Computed values

SnTiSr4O8 (No. 12) | rigid-ion Morse (force field) (remark: doubtful: the cell and its end members may not have kept one structure) | mixing energy relative to Sr2SnO4 and Sr2TiO4 in the Cmce structure -1.805 meV atom⁻¹